{"compound": "clean Cu(111)", "system": "reaction [C6H13S]* + Ru(tmm)(CO)3 → [C6H13S]Ru(tmm)(CO)2* + CO (Ru(tmm)(CO)3 = tricarbonyl(trimethylenemethane)ruthenium) at a full inhibitor layer of hexanethiol (bound by HexSH → C6H13S* + ½ H2; 6.1 per nm²), in-plane cell area 1.48 nm², pressure of the gas 10 Pa", "method": "transition-state theory on r2SCAN+rVV10", "remark": "not checked against measurements; a structure isn't fully relaxed; from a constrained structure, not a true saddle; its electronic state is in doubt; the final products' energy is unknown; with estimated vibrations", "log10 of the net rate per site in s⁻¹, ignoring competing reactions (150 °C)": -108.7, "log10 of the net rate per site in s⁻¹, ignoring competing reactions (250 °C)": -88.2, "log10 of the net rate per site in s⁻¹, ignoring competing reactions (350 °C)": -74.2}
{"compound": "pristine (100) surface of TiN", "system": "reaction C2H5S* → C2H4 + S* + H* at a full inhibitor layer of ethanethiol (bound by EtSH → C2H5S* + ½ H2; 5.0 per nm²), surface cell area 1.78 nm²", "method": "transition-state theory on optB88-vdW//r2SCAN+rVV10", "remark": "r2SCAN+rVV10 missed its lab check on layers' densities and losses; the loss may only thin the layer; with estimated vibrations", "log10 of the net rate per site in s⁻¹, ignoring competing reactions (150 °C)": -13.1, "log10 of the net rate per site in s⁻¹, ignoring competing reactions (250 °C)": -8.0, "log10 of the net rate per site in s⁻¹, ignoring competing reactions (350 °C)": -4.6, "log10 of the net rate per site in s⁻¹, ignoring competing reactions (450 °C)": -2.1}
{"compound": "amorphous SiO2 with 4.1 OH/nm²", "system": "reaction Ru(tmm)(CO)3 → Ru(tmm)(CO)2* + CO (Ru(tmm)(CO)3 = tricarbonyl(trimethylenemethane)ruthenium) at a full inhibitor layer of octylphosphonic acid (bound by OctPO3H2 + OH* → PC8H18O3* + H2O; 4.1 per nm²), less one molecule per cell,, in-plane cell area 1.45 nm², pressure of the gas 10 Pa", "method": "transition-state theory on rev-vdW-DF2//r2SCAN+rVV10", "remark": "not checked against measurements; a higher saddle may lie on the way; from a constrained structure, not a true saddle; one patch of a glass that a learned potential made; the reference layer relaxed to a lower form; the separated products may be too high; the slab has a lower form; with estimated vibrations", "log10 of the net rate per site in s⁻¹, ignoring competing reactions (150 °C)": -26.1, "log10 of the net rate per site in s⁻¹, ignoring competing reactions (250 °C)": -21.5, "log10 of the net rate per site in s⁻¹, ignoring competing reactions (350 °C)": -18.3}
{"compound": "clean W(110)", "system": "reaction Hf(MeCp)2Me2 → C14H19Hf* + H* (by C-H scission; Hf(MeCp)2Me2 = dimethylbis(methylcyclopentadienyl)hafnium) at a full inhibitor layer of aniline (bound by aniline → C6H6N* + ½ H2; 2.7 per nm²), in-plane cell area 1.48 nm², pressure of the gas 10 Pa", "method": "transition-state theory on rev-vdW-DF2//r2SCAN+rVV10", "remark": "not checked against measurements; assumes that the H is carried off; with estimated vibrations", "log10 of the net rate per site in s⁻¹, ignoring competing reactions (150 °C)": -7.6, "log10 of the net rate per site in s⁻¹, ignoring competing reactions (250 °C)": -6.8, "log10 of the net rate per site in s⁻¹, ignoring competing reactions (350 °C)": -6.2}
{"compound": "amorphous Al2O3 with 7.2 OH per nm²", "system": "reaction MoCl5 → MoCl4* + Cl* at a full inhibitor layer of 1,2-ethanedithiol (bound by ethanedithiol + OH* → C2H5S2* + H2O; 2.7 per nm²), 1.11 nm² cell, gas at 10 Pa", "method": "transition-state theory on r2SCAN+rVV10", "remark": "not checked against measurements; from a constrained structure, not a true saddle; one patch of a glass that a learned potential made; the product can fall back, so it assumes a further step that takes 1 s; the slab has a lower form; with estimated vibrations", "log10 of the net rate per site in s⁻¹, ignoring competing reactions (250 °C)": -11.7, "log10 of the net rate per site in s⁻¹, ignoring competing reactions (400 °C)": -12.2, "log10 of the net rate per site in s⁻¹, ignoring competing reactions (550 °C)": -12.4}
{"compound": "amorphous HfO2 with 6.7 OH per nm²", "system": "reaction O-H* + GaMe3 → O-GaMe2* + CH4 (GaMe3 = trimethylgallium) at a full inhibitor layer of aniline (bound by aniline + OH* → C6H6N* + H2O; 4.2 per nm²), less one molecule per cell,, 1.19 nm² cell, gas at 10 Pa", "method": "transition-state theory on optB88-vdW//r2SCAN+rVV10", "remark": "not checked against measurements; one patch of a glass that a learned potential made; with estimated vibrations", "log10 of the net rate per site in s⁻¹, ignoring competing reactions (150 °C)": -1.0, "log10 of the net rate per site in s⁻¹, ignoring competing reactions (250 °C)": -1.4, "log10 of the net rate per site in s⁻¹, ignoring competing reactions (350 °C)": -1.7}
{"compound": "clean Co(0001)", "system": "reaction Ru(tmm)(CO)3 → Ru(tmm)(CO)2* + CO* (Ru(tmm)(CO)3 = tricarbonyl(trimethylenemethane)ruthenium) at a full inhibitor layer of butylphosphonic acid (bound by BuPO3H2 → PC4H10O3* + ½ H2; 5.4 per nm²), in-plane cell area 1.47 nm², pressure of the gas 10 Pa", "method": "transition-state theory on optB88-vdW//r2SCAN+rVV10", "remark": "not checked against measurements; a surface atom is drawn up, over an unknown barrier; from a constrained structure, not a true saddle; the final products' energy is unknown; with estimated vibrations", "log10 of the net rate per site in s⁻¹, ignoring competing reactions (150 °C)": -47.3, "log10 of the net rate per site in s⁻¹, ignoring competing reactions (250 °C)": -38.5, "log10 of the net rate per site in s⁻¹, ignoring competing reactions (350 °C)": -32.5}
{"compound": "bare Mo(110)", "system": "reaction Si(OH)(OtBu)3 → Si(OH)(OtBu)2* + OtBu* (Si(OH)(OtBu)3 = tris(tert-butoxy)(hydroxy)silane) at a full inhibitor layer of aniline (bound by aniline → C6H6N* + ½ H2; 2.6 per nm²), less one molecule per cell,, 1.54 nm² cell, gas at 10 Pa", "method": "transition-state theory on rev-vdW-DF2//r2SCAN+rVV10", "remark": "not checked against measurements; the product can fall back, so it assumes a further step that takes 1 s; with estimated vibrations", "log10 of the net rate per site in s⁻¹, ignoring competing reactions (150 °C)": -20.0, "log10 of the net rate per site in s⁻¹, ignoring competing reactions (250 °C)": -18.7, "log10 of the net rate per site in s⁻¹, ignoring competing reactions (350 °C)": -18.4}